Computed values

crystal  space group  system  experimental value  functional  result
RhV  Cmmm  (100) in-plane biaxial strain of +3%  -  HSE06  lowest ω_opt(Γ) (< 0 if imaginary) 138.5 cm⁻¹
BAl3P3As  Pmm2  -  -  PBEsol  lowest ω_opt(Γ) (< 0 if imaginary) 79.21 cm⁻¹
wurtzite GaP  P63mc  +1.5% biaxial strain in the (11-20) plane  unstrained GaP (F-43m): thermal conductivity = 0.8 W/(cm K), thermal conductivity = 110 W/(m K) (300 K); unstrained GaP (zincblende, F-43m): thermal conductivity = 0.8 W/(cm K) (300 K)  r²SCAN  lowest ω_opt(Γ) (< 0 if imaginary) 85.46 cm⁻¹; mean phonon thermal conductivity κ_ph at a temperature of 300 K 94.42 W m⁻¹ K⁻¹; basal-plane (⊥ c) lattice thermal conductivity at room temperature 97.57 W m⁻¹ K⁻¹; phonon thermal conductivity along the c-axis at room temperature 88.11 W m⁻¹ K⁻¹; isotopically pure lattice thermal conductivity κ_pure at room temperature, averaged over x, y and z 102.6 W m⁻¹ K⁻¹
Zn4CdS2Te3  R3m  (10-10) in-plane biaxial strain of +1.6%  -  Stillinger-Weber (force field)  lowest ω_opt(Γ) (< 0 if imaginary) 38.74 cm⁻¹
silicon diselenide  P-3m1  at the lattice parameters of SiS2  -  vdW-DF-cx  lowest ω_opt(Γ) (< 0 if imaginary) 141.9 cm⁻¹
SrBaRbO6Br  R3m  -  -  MACE-MPA-0 (machine-learned potential)  lowest ω_opt(Γ) (< 0 if imaginary) 76.82 cm⁻¹
Y2C electride  R-3m  -1.6% biaxial strain in the (0001) plane  -  BEEF-vdW  lowest ω_opt(Γ) (< 0 if imaginary) 130.6 cm⁻¹
CrHfSi2C4  P3m1  -  -  PBEsol  lowest ω_opt(Γ) (< 0 if imaginary) 48.23 cm⁻¹